Simulation summary

4H-carborundum [P6_3mc], Re-on-Si substitution (Re_Si), 4H polytype, charge 0, spin 1/2, on the hexagonal site of Si, about Cs symmetry, nucleus: Si with 4 C at 1.88 to 1.89 Å, 3.13 Å from the atom with the most spin / HSE06 (remark: a mean over unlike nuclei or directions; the isotropic part lacks core polarization) / principal ²⁹Si hyperfine value (smallest in size) -47.0 MHz / principal ²⁹Si hyperfine value (middle in size) -47.0 MHz / principal ²⁹Si hyperfine value (largest in size) -57.0 MHz
Si dangling bond (backed by three O) with added H near the interface of SiO2 on Si0.75Ge0.25(001) strained to Si, within non-crystalline SiO2, 3.6 Å from interface no. 2 / r2SCAN (remark: one site in one model; a lower structure may be missing; the same calculation in HSE06 missed its lab check) / passivation reaction energy (negative if exothermic) exchanging atoms with H2 molecules (Fermi level at mid-gap of Si0.75Ge0.25) -1.88 eV
2H-moly disulfide, C-on-S substitution (C_S), 2H polytype, at the measured lattice, charge -1, C3v symmetry, local vibrational mode: the 2nd highest of 2, mainly a stretch of Mo-C, degenerate / r2SCAN / share of the mode's kinetic energy (on the defect's C) 0.90 / share of the mode's kinetic energy (on a Mo 2.04 Å from the defect's C) 0.04 / angle of the motion from the c axis (for the defect's C) 42 degrees
ordered Ga0.5Al0.5Sb [P-4m2], Rh-on-Ga substitution (Rh_Ga), ordered alloy / DD-RSH-CAM / distance from the Rh atom to its nearest neighbour, Sb (charge +1) 2.54 Å / displacement of the Rh atom from the lattice site (charge +1) 0.10 Å / distance from the Rh atom to its nearest neighbour, Sb (charge 0) 2.53 Å / displacement of the Rh atom from the lattice site (charge 0) 0.28 Å / distance from the Rh atom to its nearest neighbour, Sb (charge -1) 2.60 Å / displacement of the Rh atom from the lattice site (charge -1) 0.04 Å
zinc-blende SiGe [F-43m], Re on Si's site, an ordered alloy, charge 0, spin 1/2, about D2d symmetry, nucleus: Si with 4 Ge at 2.40 to 2.41 Å, 3.94 Å from the atom with the most spin, mean of 4 alike / HSE06 (remark: the isotropic part lacks core polarization) / isotropic ²⁹Si hyperfine coupling a 6.54 MHz / axial ²⁹Si hyperfine coupling b (A∥ = a + 2b) 0.43 MHz
metathesis reaction HfF4 + SnCl4 → HfClF3 + SnCl3F in the gas phase / ωB97M-V//ωB97X-D3(BJ) / Eckart tunneling factor at the highest transition state (100 °C) 1 / Eckart tunneling factor at the highest transition state (200 °C) 1 / Eckart tunneling factor at the highest transition state (300 °C) 1 / Eckart tunneling factor at the highest transition state (400 °C) 1
MoF6-adsorbed hydroxylated m-HfO2 (001) surface, 7.6 bridging OH groups/nm², molecular adsorption, coverage 0.95 nm⁻² / r2SCAN+rVV10 (remark: at best metastable, as a reacted form is lower in r2SCAN+rVV10) / net Bader charge on the adsorbate -0.47 e / vacuum level shift on adsorption 0.97 eV
clean (110) facet of GaSb, etch step XeF2(g) → 2 F (each on 1 Ga) + Xe (near the surface, with no covalent bond to it) (XeF2 breaking its Xe-F bond), periodic slab with a lateral area of 1.58 nm² / r2SCAN+rVV10 (remark: not checked against measurements; no saddle was found) / activation barrier (from the start of the path) 0.00 eV